Computed values

## SnZrS2SeTe (P3m1), m/n superlattice, m = 2, n = 2
PBE+D3(BJ) results
volume: 25.0 Å³ per atom

## GaTe, sheet, two layers, turned 180°, Te over a hollow
PBE0@PBE results
calculated band gap: 2.00 eV